Relaxed structures from a DFT study of Ru at the Σ3 (112)[1-10] symmetric tilt grain boundary in fcc Ir

They can include metastable forms and reference structures, such as a clean host or a free molecule. Learned potentials proposed many of the starting structures, and made any amorphous part.

A bicrystal and its third vector (Ir127Ru), relaxed in r2SCAN:
128
Lattice="5.4376 6.6597 -0.0003 -5.4376 6.6597 -0.0003 0.0001 -0.001 25.5609" pbc="T T T"
Ir -0.682 1.605 0.54
Ir -3.4 8.264 0.539
Ir -0.682 8.264 0.539
Ir 2.037 8.264 0.54
Ir -4.76 6.097 1.377
Ir -2.041 6.097 1.376
Ir 0.678 6.097 1.376
Ir 3.397 6.097 1.377
Ir -0.682 3.861 2.007
Ir 2.038 3.86 2.006
Ir -0.682 10.519 2.006
Ir 2.037 10.52 2.006
Ir 0.678 1.662 2.841
Ir -2.041 8.323 2.84
Ir 0.677 8.323 2.84
Ir 3.397 8.322 2.841
Ir -3.4 6.097 3.701
Ir -0.682 6.097 3.701
Ir 2.036 6.097 3.7
Ir 4.756 6.098 3.702
Ir -2.041 3.88 4.39
Ir 0.677 3.88 4.39
Ir -2.041 10.538 4.391
Ir 0.678 10.538 4.391
Ir -0.682 1.668 5.217
Ir -3.401 8.329 5.213
Ir -0.682 8.328 5.218
Ir 2.038 8.329 5.213
Ir -4.759 6.112 6.04
Ir -2.04 6.113 6.04
Ir 0.677 6.113 6.04
Ir 3.396 6.112 6.04
Ir -0.682 3.875 6.743
Ir 2.037 3.879 6.745
Ir -0.682 10.535 6.746
Ir 2.037 10.539 6.745
Ir 0.679 1.664 7.567
Ir -2.036 8.323 7.574
Ir 0.673 8.323 7.574
Ir 3.396 8.324 7.567
Ir -3.397 6.117 8.392
Ir -0.682 6.123 8.402
Ir 2.034 6.117 8.392
Ir 4.756 6.111 8.393
Ir -2.042 3.896 9.08
Ir 0.678 3.896 9.08
Ir -2.036 10.546 9.084
Ir 0.673 10.546 9.083
Ir -0.682 1.669 9.939
Ir -3.389 8.33 9.94
Ir 2.026 8.33 9.94
Ru -0.682 8.33 9.951
Ir -4.758 6.134 10.771
Ir -2.035 6.142 10.769
Ir 0.671 6.142 10.769
Ir 3.395 6.134 10.771
Ir -0.682 3.895 11.4
Ir 2.04 3.891 11.402
Ir -0.682 10.553 11.395
Ir 2.034 10.551 11.402
Ir 0.679 1.729 12.238
Ir -2.036 8.394 12.235
Ir 0.673 8.394 12.235
Ir 3.395 8.389 12.238
Ir -2.041 5.055 13.316
Ir 0.678 5.055 13.315
Ir 3.397 5.053 13.317
Ir 0.677 11.713 13.317
Ir -0.682 7.223 14.148
Ir -3.401 7.221 14.151
Ir 2.038 7.221 14.151
Ir 4.756 7.221 14.151
Ir -2.041 2.799 14.785
Ir 0.678 2.799 14.784
Ir -2.041 9.459 14.787
Ir 0.678 9.459 14.787
Ir -3.399 4.996 15.619
Ir -0.682 4.997 15.618
Ir 2.036 4.996 15.618
Ir -0.682 11.656 15.618
Ir -4.759 7.222 16.476
Ir -2.041 7.223 16.475
Ir 0.677 7.223 16.475
Ir 3.396 7.222 16.476
Ir -0.682 2.781 17.168
Ir 2.037 2.781 17.168
Ir -0.682 9.44 17.17
Ir 2.037 9.44 17.168
Ir -2.041 4.992 17.994
Ir 0.678 4.992 17.993
Ir 3.397 4.992 17.994
Ir 0.678 11.651 17.993
Ir -3.4 7.207 18.814
Ir -0.682 7.207 18.814
Ir 2.037 7.207 18.814
Ir 4.756 7.208 18.813
Ir -2.041 2.781 19.523
Ir 0.678 2.781 19.522
Ir -2.041 9.441 19.523
Ir 0.678 9.441 19.523
Ir -3.4 4.997 20.344
Ir -0.682 4.997 20.343
Ir 2.037 4.997 20.343
Ir -0.682 11.657 20.343
Ir -4.76 7.208 21.168
Ir -2.041 7.208 21.169
Ir 0.678 7.208 21.169
Ir 3.396 7.208 21.168
Ir -0.682 2.766 21.861
Ir 2.037 2.766 21.86
Ir -0.682 9.426 21.86
Ir 2.037 9.426 21.86
Ir -2.041 4.992 22.719
Ir 0.678 4.992 22.719
Ir 3.397 4.992 22.719
Ir 0.678 11.652 22.719
Ir -3.401 7.19 23.552
Ir -0.682 7.189 23.553
Ir 2.037 7.19 23.552
Ir 4.756 7.19 23.552
Ir -2.041 2.766 24.185
Ir 0.678 2.766 24.185
Ir -2.041 9.426 24.185
Ir 0.678 9.426 24.185
Ir -3.4 4.934 25.021
Ir -0.682 4.934 25.021
Ir 2.037 4.934 25.02
Ir -0.682 11.594 25.02

A bicrystal and its third vector (Ir63Ru), relaxed in r2SCAN:
64
Lattice="5.4376 0 -0.0001 2.7188 6.6597 -0.0003 -0.0004 -0.001 25.5535" pbc="T T T"
Ir 2.039 1.604 0.542
Ir 4.758 1.605 0.542
Ir 3.399 6.097 1.379
Ir 6.117 6.097 1.379
Ir 2.039 3.859 2.007
Ir 4.758 3.86 2.007
Ir 0.68 1.663 2.843
Ir 3.398 1.663 2.843
Ir 4.758 6.098 3.704
Ir 7.477 6.098 3.703
Ir 3.398 3.88 4.392
Ir 6.118 3.88 4.392
Ir 2.039 1.669 5.221
Ir 4.758 1.67 5.212
Ir 3.399 6.113 6.043
Ir 6.117 6.113 6.043
Ir 2.039 3.879 6.748
Ir 4.758 3.873 6.744
Ir 0.684 1.665 7.576
Ir 3.395 1.665 7.575
Ir 4.758 6.131 8.401
Ir 7.477 6.114 8.396
Ir 3.393 3.89 9.083
Ir 6.123 3.89 9.083
Ru 2.039 1.671 9.95
Ir 4.758 1.673 9.94
Ir 3.404 6.146 10.766
Ir 6.112 6.146 10.765
Ir 2.039 3.888 11.394
Ir 4.758 3.898 11.396
Ir 3.394 1.738 12.231
Ir 6.121 1.738 12.231
Ir 3.397 5.055 13.31
Ir 6.118 5.055 13.311
Ir 2.038 0.563 14.143
Ir 4.757 0.561 14.143
Ir 3.398 2.8 14.782
Ir 6.115 2.8 14.782
Ir 4.757 4.998 15.613
Ir 7.476 4.996 15.613
Ir 0.679 0.564 16.469
Ir 3.397 0.564 16.469
Ir 2.038 2.782 17.165
Ir 4.757 2.781 17.163
Ir 3.398 4.993 17.988
Ir 6.116 4.993 17.988
Ir 2.038 0.549 18.808
Ir 4.757 0.549 18.808
Ir 3.398 2.782 19.518
Ir 6.116 2.782 19.518
Ir 4.757 4.998 20.338
Ir 7.476 4.998 20.337
Ir 0.679 0.549 21.163
Ir 3.397 0.549 21.163
Ir 2.038 2.767 21.855
Ir 4.757 2.767 21.855
Ir 3.398 4.993 22.713
Ir 6.116 4.993 22.713
Ir 2.038 0.531 23.546
Ir 4.757 0.531 23.547
Ir 3.398 2.767 24.18
Ir 6.116 2.767 24.18
Ir 2.038 4.935 25.015
Ir 4.757 4.936 25.015

A bicrystal and its third vector (Ir31Ru), relaxed in r2SCAN:
32
Lattice="2.7188 0 0 0 6.6597 -0.0007 0.0003 -0.0027 25.5397" pbc="T T T"
Ir 2.037 1.604 0.543
Ir 0.677 6.097 1.382
Ir 2.037 3.859 2.006
Ir 0.677 1.663 2.844
Ir 2.037 6.099 3.706
Ir 0.678 3.881 4.393
Ir 2.037 1.67 5.216
Ir 0.678 6.114 6.047
Ir 2.037 3.874 6.747
Ir 0.678 1.667 7.583
Ir 2.037 6.134 8.405
Ir 0.678 3.886 9.082
Ru 2.038 1.675 9.948
Ir 0.678 6.16 10.757
Ir 2.038 3.891 11.382
Ir 0.678 1.749 12.22
Ir 0.678 5.052 13.298
Ir 2.037 0.558 14.126
Ir 0.678 2.798 14.775
Ir 2.037 4.994 15.602
Ir 0.678 0.562 16.454
Ir 2.037 2.779 17.153
Ir 0.678 4.991 17.977
Ir 2.037 0.546 18.793
Ir 0.678 2.779 19.507
Ir 2.037 4.996 20.326
Ir 0.678 0.548 21.15
Ir 2.037 2.765 21.844
Ir 0.678 4.992 22.701
Ir 2.038 0.529 23.533
Ir 0.678 2.766 24.17
Ir 2.037 4.934 25.003
